Computed values

| compound | method | result |
|---|---|---|
| cubic LaPd3 (110)/tetragonal Ca2ZnN2 (001) stack | r2SCAN+rVV10 | shortest distance across the interface 2.11 Å; dipole potential step across the interface 2.80 eV |
| P-4m2 Ga2AsP(001) [zincblende (100)] on I-42d ZnSnP2(100), fit 4 | r2SCAN+rVV10 | minimum film–substrate interatomic distance 2.36 Å |
| TiSi2 (010) (Cmcm)/wolframite-type InNbO4 (010) stack | r2SCAN+rVV10 | shortest distance across the interface 1.98 Å; dipole potential step across the interface 0.20 eV |
| tetragonal Ta2B (101)/trigonal BaMg2Sb2 (10-11) stack | r2SCAN+rVV10 | shortest distance across the interface 2.32 Å; dipole potential step across the interface 0.78 eV |
| tetragonal Cu2CdGeSe4 (001)/tetragonal Si3Ge (110) [diamond structure (100)] stack | r2SCAN+rVV10 | shortest distance across the interface 2.29 Å; dipole potential step across the interface -0.17 eV |
| tetragonal CuAl2 (101)/monoclinic Ga2O3 (100) stack | r2SCAN+rVV10 | shortest distance across the interface 1.88 Å; dipole potential step across the interface 0.77 eV |
| tetragonal TiAl (110)/hexagonal ZnS (10-10) [4H polytype] stack | r2SCAN+rVV10 | shortest distance across the interface 2.42 Å; dipole potential step across the interface -0.43 eV |
| cubic TaN (100)/tetragonal Cu2CdSiTe4 (001) stack | r2SCAN+rVV10 | shortest distance across the interface 1.98 Å; dipole potential step across the interface -0.75 eV |